First-principles data

Ba2NiO4 (I4/mmm, #139) / r2SCAN (remark: the magnetic order is undecided) / magnetic moment 0.1 μ_B/atom
TiWFe3Be (P6_3mc, #186) / r2SCAN / magnetic moment 0.0 μ_B/atom
LuRu (Pm-3m, #221) / r2SCAN / magnetic moment 0.0 μ_B/atom
Li7O2 (R-3m, #166) / r2SCAN / magnetic moment 0.0 μ_B/atom
CrMnFeC (Pna2_1, #33) / r2SCAN / magnetic moment 0.7 μ_B/atom
GaGe3N5 (P63/mmc) / r2SCAN / magnetic moment 0.0 μ_B/atom
double perovskite La2MgSnO6 / HSE06 / magnetic moment 0.0 μ_B/atom
AlPO2S2 (P42/m) / r2SCAN+rVV10 / magnetic moment 0.0 μ_B/atom
Cu3In2Sb4 (Pbca, #61) / r2SCAN+rVV10 / magnetic moment 0.0 μ_B/atom
Mg5CoFe12O24 (Imm2, #44) / r2SCAN+U / magnetic moment 0.0 μ_B/atom
Ba2CuNbO6 (Fm-3m) / HSE06 / magnetic moment 0.0 μ_B/atom
CaIn2TiO6 (Ibca) / r2SCAN / magnetic moment 0.0 μ_B/atom
Be8BC2N (P4/mmm) / r2SCAN / magnetic moment 0.0 μ_B/atom
MgPd2 (Pnma) / r2SCAN / magnetic moment 0.0 μ_B/atom
YReNSeF2 (P-1, #2) / r2SCAN+rVV10 / magnetic moment 0.0 μ_B/atom
Ti4C (Cmce) / r2SCAN / magnetic moment 0.0 μ_B/atom
TiIrF5 (C2/m, #12) / r2SCAN+U (remark: the magnetic order is undecided) / magnetic moment 0.1 μ_B/atom
Y2ZnNiSe5 (Cmc2_1, #36) / r2SCAN+rVV10 / magnetic moment 0.0 μ_B/atom
Ca2Ru3O8 (C2/m, #12) / r2SCAN / magnetic moment 0.0 μ_B/atom
W4Si3 (P4/nmm, #129) / r2SCAN / magnetic moment 0.0 μ_B/atom
TiSnO2 (P2/m, #10) / r2SCAN+U+rVV10 / magnetic moment 0.0 μ_B/atom
Cs2NiFeO4 (P-1, #2) / HSE06 / magnetic moment 0.0 μ_B/atom
AcBN2 (P-1) / r2SCAN+rVV10 / magnetic moment 0.0 μ_B/atom
Na9Ni7Al12O36 (Amm2, #38) / r2SCAN (remark: the magnetic order is undecided) / magnetic moment 0.0 μ_B/atom
V2Si (I4/mcm, #140) / r2SCAN (remark: the magnetic order is undecided) / magnetic moment 0.2 μ_B/atom
Bi2WO6 (Aea2, #41) / HSE06 / magnetic moment 0.0 μ_B/atom
NaSi2N3 (Cmc21) / r2SCAN / magnetic moment 0.0 μ_B/atom
Ba3ZrO5 (C2, #5) / r2SCAN / magnetic moment 0.0 μ_B/atom
Cu3VO6 (P-1) / HSE06 / magnetic moment 0.0 μ_B/atom
Mn3ScO6 (P1, #1) / r2SCAN / magnetic moment 0.0 μ_B/atom
Y2PtAs2 (P63mc) / r2SCAN / magnetic moment 0.0 μ_B/atom
NbPd3Te3 (Pmma) / r2SCAN+rVV10 / magnetic moment 0.0 μ_B/atom